Computed values

Crystal & System & Theory & Remark & Axial ¹⁸³W hyperfine coupling b (A∥ = a + 2b) [MHz] \\
\hline
baddeleyite-type hafnia & defect pair of Si incorporated on the Hf sublattice and W incorporated on the Hf sublattice, charge -1, spin 1/2, about C1 symmetry, nucleus: W with 7 O at 2.04 to 2.18 Å, part of the defect and with the most spin & r²SCAN on HSE06 geometries & transition-metal guests' couplings missed their lab check; may be spin-contaminated; the orbital term is left out, and may be large; the isotropic part lacks core polarization; in a test radical the isotropic part was over 25% off the all-electron value & -15.8 \\